Computed values

## Hf$_{2}$CrN [P6$_{3}$/mmc]
MACE-MPA-0 (machine-learned potential) results
remark: not the ground state
formation enthalpy: -0.65 eV atom⁻¹

## Zr$_{3}$Pt$_{4}$Sb$_{4}$ [I$\bar{4}$2m]
r2SCAN results
formation enthalpy: -1.02 eV atom⁻¹

## CaY2Al9 [R-3m]
revTPSS results
remark: doubtful: it includes the strain energy of another functional's geometry
formation enthalpy: -0.34 eV atom⁻¹

## K3F2Cl [P-3m1]
WC results
formation enthalpy: -2.61 eV atom⁻¹

## ZnGePAs [R3m]
N12 results
formation enthalpy: -0.14 eV atom⁻¹

## ZrWCoSi2 [I-4m2]
r2SCAN results
formation enthalpy: -0.36 eV atom⁻¹

## SnGeS$_{3}$ [R$\bar{3}$]
LDA results
remark: doubtful: it includes the strain energy of another functional's geometry
formation enthalpy: -0.30 eV atom⁻¹

## CaMgPt$_{2}$Al [I$\bar{4}$m2]
LDA results
formation enthalpy: -0.90 eV atom⁻¹